Computed values

compound, symmetry, system, functional, remark, HSE06 hole DOS mass [m₀]
orthorhombic Mg₇AlSbTe₇, "Pmm2, No. 25", carriers: holes, "HSE06 with spin-orbit coupling where it matters, at 300 K", -, 1.05
monoclinic Ba₃PO₂N₂H, "C2/c, No. 15", carriers: holes, "HSE06 with spin-orbit coupling where it matters, at 300 K", -, 4.86
cubic PoO₂, "Fm-3m, No. 225", -, "HSE06 with spin-orbit coupling where it matters, at 300 K", -, 2.63
MgBeTe2, I-42d, -, "HSE06 with spin-orbit coupling where it matters, at 300 K", -, 0.64
monoclinic MgZn₂Be₂Te₅, "C2, No. 5", carriers: holes, "HSE06 with spin-orbit coupling where it matters, at 300 K", -, 0.60
rhombohedral CaMgSbCl, "R-3m, No. 166", -, "HSE06 with spin-orbit coupling where it matters, at 300 K", -, 0.81
rhombohedral SrMgSbCl, "R-3m, No. 166", -, "HSE06 with spin-orbit coupling where it matters, at 300 K", -, 0.95
antifluorite Mg₂C, -, -, "HSE06 with spin-orbit coupling where it matters, at 300 K", -, 5.66
RbErS2, R-3m, carriers: holes, "HSE06 with spin-orbit coupling where it matters, at 300 K", without spin-orbit coupling, 1.74
CdSiP2, Pna21, carriers: holes, "HSE06 with spin-orbit coupling where it matters, at 300 K", -, 0.66
rhombohedral CaBePF, "R-3m, No. 166", carriers: holes, "HSE06 with spin-orbit coupling where it matters, at 300 K", -, 1.67
orthorhombic Al₂Se₃, "Imm2, No. 44", -, "HSE06 with spin-orbit coupling where it matters, at 300 K", -, 1.56
ZnAl2Te4, Pmn21, carriers: holes, "HSE06 with spin-orbit coupling where it matters, at 300 K", -, 0.54
tetragonal ZnBeS₂, "I-42d, No. 122", -, "HSE06 with spin-orbit coupling where it matters, at 300 K", -, 1.20
monoclinic Ag₂BeSiSe₂S₂, "C2, No. 5", -, "HSE06 with spin-orbit coupling where it matters, at 300 K", -, 1.05
cubic La₃Cu₃Sb₄, "I-43d, No. 220", carriers: holes, "HSE06 with spin-orbit coupling where it matters, at 300 K", -, 1.49